DFT results

Q: What does DFT-HSE06 give for chalcopyrite AgGaS2 (biaxially strained by +1.5% in the (110) plane)?
A: The softest optical mode frequency at q = 0 (negative if unstable) is 40.50 1/cm.

Q: What does DFT-PBEsol give for pyrite-type SiP2 (Pa-3, cubic)?
A: The electronic density of states near the Fermi level (within about 0.4 eV) is 0.129 states/eV per atom.